{"compound": "gas-phase proton-transfer reaction WOCl3F + HCl → WOCl4 + HF", "method": "r²SCAN-D4//ωB97X-D3(BJ)", "remark": "the same calculation in ωB97M-V missed its lab check on transition metals' reaction enthalpies", "H(products) − H(reactants) at 298 K [kJ mol⁻¹]": 27.8}
{"compound": "gallium nitride", "system": "Mg_Ga-As_N pair, charge 0, spin 1/2, about C3v symmetry, nucleus: Mg with 4 N at 1.99 to 2.46 Å and 1 As at 2.52 Å, part of the defect, 2.52 Å from the atom with the most spin", "method": "HSE06", "remark": "the isotropic part lacks core polarization", "isotropic HFCC of magnesium-25 [MHz]": 5.84, "anisotropic ²⁵Mg hyperfine coupling constant b (A∥ = a + 2b) [MHz]": -1.64}
{"compound": "Na_W in a-WSi2", "system": "mean over sites", "method": "r²SCAN", "remark": "not checked against measurements; a learned potential made the glass; some hops don't start from their lowest state; some hops differ from the host atom's; only 1 site gave a value; sites were chosen for an easy hop of the host's atom", "impurity–vacancy binding energy with a neighboring V_W (positive values mean attraction) [eV]": 0.62, "ΔQ relative to W self-diffusion (ΔEm − Eb, vacancy mechanism, Eb > 0 for attraction) [eV]": -2.43}
{"compound": "magnesium oxide", "system": "V_Mg-Ti_Mg pair, charge -1, spin 1/2, about Cs symmetry, nucleus: Mg with 6 O at 2.09 to 2.12 Å, 3.04 Å from the atom with the most spin, mean of 2 alike", "method": "DD-PBE0 on HSE06 geometries", "remark": "the isotropic part lacks core polarization", "isotropic HFCC of magnesium-25 [MHz]": -0.28, "anisotropic ²⁵Mg hyperfine coupling constant b (A∥ = a + 2b) [MHz]": -0.16}
{"compound": "In-Zn-O in the amorphous phase (In:Zn at. ratio 2:1)", "system": "O atom (bonded to 3 In and 1 Zn; 3.60 Å from the defect) at interstitial H (charge -1; as a hydroxyl; nearest metals Zn at 2.5 Å, Zn at 2.6 Å, In at 2.7 Å, In at 2.8 Å and In at 2.9 Å)", "method": "LAK on r²SCAN geometries", "remark": "such values missed their lab check; a learned potential made the glass; metals trap two of the electrons, and in HSE06 such forms are almost never as stable as charge +1; includes a lasting rearrangement of the glass", "C_Q (e²qQ/h) of ¹⁷O [MHz]": 2.24}
{"compound": "amorphous InGaZnO4 capped with amorphous Al2O3", "system": "In atom (bonded to 5 O at 2.04 to 2.32 Å; 3.2 Å from the defect's centre; 0.9 Å into the amorphous InGaZnO4 from the interface) at an O vacancy with added N (charge +4; spin moment 1 μB; 3.4 Å into the amorphous InGaZnO4 from the interface) in a stack", "method": "PBEsol ΔSCF on HSE06 geometries", "remark": "atoms' shifts narrowly missed their lab check; one small model of the interface; includes a wider rearrangement of the stack; an unsure alignment; atoms move off their sites; the defect has rebonded away from its first site", "ΔE_init(In 3d) relative to the mean binding energy inside defect-free a-InGaZnO4 [eV]": 1.16, "core-hole relaxation contribution to the In 3d chemical shift vs. the defect-free a-InGaZnO4 interior average [eV]": -0.09}
{"compound": "nickel disilicide", "space_group": "Fm-3m, cubic", "system": "point defect Zn_Si", "method": "r²SCAN", "remark": "not checked against measurements", "Zn impurity formation energy, referenced to bulk Zn and bulk Si [eV]": -0.61}
{"compound": "Ti–O bond cleavage by HCl in the titanium silicate cluster model TiF3-OSi(OH)3 in aqueous solution", "system": "3 further explicit waters, etchant at 1 mol/L, its parts already together, a path on which the metal first binds the new group", "method": "ωB97M-V/SMD//B3LYP-D4", "remark": "this method missed its lab check; no saddle was found, so a constrained structure stands in for it; includes the metal's uptake of water; the metal may hold too few waters; forms with a further bridge, which can be much lower, were left out", "free energy of the third transition state (Ti-O bond breaking) with respect to the isolated reactants at 25 °C [kJ mol⁻¹]": 5.8}
{"compound": "one Pd solute atom at a top-plane substitutional site of the Ru(10-15) stepped surface", "method": "rev-vdW-DF2", "remark": "this method missed its lab check on pure metals", "Pd_Ru defect formation energy with chemical potentials from solid Pd and solid Ru [eV]": -0.63, "segregation energy ΔE_seg referenced to a like site 3.9 Å beneath the surface (negative values favour this site) [eV]": -1.11}
{"compound": "wurtzite Al0.67Sc0.33N(0001) film sandwiched between Ti-terminated TiN(111) electrodes under short-circuit conditions", "system": "8 cation planes thick, ordered alloy with zigzag chains of the rarer cation, rock-salt TiN strained to fit the film, abrupt single-domain model, polarized from bottom to top, with one added H atom in the top electrode, one per 55 Å², neutral cell, planes counted from the interface that the polarization points away from", "method": "r²SCAN+rVV10", "remark": "not checked against measurements; the electrode is strained by up to 5.6%", "average Bader charge of the cations in cation plane 1 [e]": 2.15, "average Bader charge of the cations in cation plane 2 [e]": 2.23, "average Bader charge of the cations in cation plane 3 [e]": 2.23, "average Bader charge of the cations in cation plane 4 [e]": 2.23, "average Bader charge of the cations in cation plane 5 [e]": 2.23, "average Bader charge of the cations in cation plane 6 [e]": 2.23}
{"compound": "amorphous InGaZnO4", "system": "Zn atom (bonded to 4 O; 3.68 Å from the defect) at interstitial H (charge -1; as a hydroxyl; nearest metals Ga at 2.6 Å, Ga at 2.7 Å, In at 2.9 Å, Ga at 3.0 Å and Ga at 3.4 Å)", "method": "r²SCAN", "remark": "such values missed their lab check; a learned potential made the glass; metals trap two of the electrons, and in HSE06 such forms are almost never as stable as charge +1; includes a lasting rearrangement of the glass", "C_Q(⁶⁷Zn) [MHz]": -10.9, "quadrupolar asymmetry parameter ηQ": 0.81}
{"compound": "manganese-doped wurtzite ZnO (25% of cation sites)", "system": "stress-free, one quasi-random Zn36Mn12O48 cell, single domain", "method": "HSE06", "remark": "not checked against measurements; an electronic state is unsure", "elastic stiffness coefficient c11 (Voigt notation) [GPa]": 197, "elastic stiffness coefficient c12 (Voigt notation) [GPa]": 118, "elastic stiffness coefficient c13 (Voigt notation) [GPa]": 105, "elastic stiffness coefficient c33 (Voigt notation) [GPa]": 197, "elastic stiffness coefficient c44 (Voigt notation) [GPa]": 38}